Calculations on Bi2Sb4SeTe8 (space group Cm) (+1.5% biaxial strain in the (100) plane) with SevenNet-l3i5+D3(BJ) (machine-learned potential) yield a V/N of 31.9 Å3/atom. With MACE-MPA-0+D3(BJ) (machine-learned potential), we obtain for Cs2TaNbO6 (space group P4/mmm) a C$_{44}$ of 106.3 GPa, a Poisson's ratio ν$_{H}$ in the Hill approximation of 0.235, an isotropic aggregate V$_{P}$ of 6.522 km/s, a polycrystalline transverse sound velocity of 3.838 km/s and a Debye temperature Θ$_{D}$ from the average sound velocity of 522.8 K. In the lab, unstrained Ta2O5 (phase not stated) shows a band gap of 4.0 eV. With RPBE, we obtain for Ta$_{2}$O$_{5}$ (space group Pmmn, No. 59) (-2.25% uniaxial strain along [010], other dimensions held) a computed bandgap energy of 2.50 eV. With GGA-PBE, we obtain for Cu$_{2}$SiP$_{2}$ (space group Pmmm, No. 47) (at 10 GPa) a density of states within about 0.2 eV of the Fermi energy of 0.397 states/eV per atom. Calculations on α-quartz SiO2 (space group P3221) (+1% uniaxial strain along [1-100]) with AM05 yield a strain energy per atom of 0.107 meV per atom and a uniaxial normal stress (compression negative) of 0.698 GPa. Calculations on ScInN$_{2}$ (space group C2/m, No. 12) (+1% biaxial strain in the (001) plane, other dimensions held) with GGA-PBEsol yield a mean distance to the closest neighbouring atom of 2.268 angstrom, a shortest Sc–X distance (X in the first shell) of 2.248 angstrom and a maximum distance from Sc to its first-shell neighbors of 2.299 angstrom. Calculations on Cu$_{3}$Zn$_{2}$Al$_{5}$ (space group Cm, No. 8) (+2.4% uniaxial strain along [001], other dimensions held) with PBEsol+D3(BJ) yield a density of states within about 0.2 eV of the Fermi energy of 0.288 states/eV per atom. Calculations on Au2O3 (space group Fdd2) (at 6 GPa) with HSE06@PBE yield a computed bandgap energy of 2.47 eV. With rigid-ion Morse (force field), we obtain for BaSrZr$_{2}$O$_{6}$ (space group Amm2, No. 38) (remark: doubtful) a relative energy vs. Pmm2 ordering of 0.293 meV per atom. With PW91, we obtain for Ga$_{2}$NP (space group P3m1, No. 156) a computed bandgap energy of 0.00 eV. With SevenNet-0 (machine-learned potential), we obtain for La$_{2}$PbZrO$_{6}$ (space group R$\bar{3}$, No. 148) a C$_{44}$ of 33.58 GPa, a Poisson's ratio ν$_{H}$ in the Hill approximation of 0.307, an isotropic aggregate V$_{P}$ of 4.630 km/s, a polycrystalline transverse sound velocity of 2.444 km/s and a Debye temperature Θ$_{D}$ from the average sound velocity of 317.6 K. With GGA-PBE, we obtain for Pb$_{2}$HfTiO$_{6}$ (space group Pmm2, No. 25) (+1.6% biaxial strain in the (001) plane, other dimensions held) a mean distance to the closest neighbouring atom of 2.064 angstrom, a shortest Pb–X distance (X in the first shell) of 2.499 angstrom and a maximum distance from Pb to its first-shell neighbors of 2.977 angstrom. Calculations on Y2MoCrO7 (space group Imma) with PBE+U yield a maximum site-projected spin moment of 2.980 μ_B. Calculations on NaBiS2 (space group R-3m) (+1.6% biaxial strain in the (0001) plane) with DFT-LDA yield a strain energy per atom of 3.584 meV per atom and an average in-plane stress (tensile positive) of 1.530 GPa. With PBE+D4, we obtain for GaBNAs (space group P$\bar{6}$m2, No. 187) (at 0.5 GPa) a V/N of 16.2 Å3/atom. With DFT-LDA, we obtain for Mo$_{3}$Ru$_{3}$Ge$_{2}$Si (space group P$\bar{6}$, No. 174) a density of states within about 0.2 eV of the Fermi energy of 1.032 states/eV per atom.